Computed values

## amorphous InGaZnO4 (cooled at 270 K/ps), O atom (neighbours Ga at 1.80 Å (which has 4 O), Ga at 1.86 Å (4 O), In at 2.38 Å (6 O)), defect-free, quenched sample 1, 1 eV broadening, energy scale calibrated to ZnO's measured peak
r²SCAN with half a core hole results
remark: such values missed their lab check; a learned potential made the glass
O K-edge absorption onset at a cross section of 0.25 Mb: 532.58 eV
center of mass of the O K-edge XAS spectrum between 528 and 548 eV: 538.88 eV
E_peak (O K-edge XAS, peak 1 of 3): 534.9 eV
O K-edge absorption peak energy (2nd of 3 peaks): 539.0 eV
photon energy at the 3rd of 3 O K-edge absorption maxima: 542.1 eV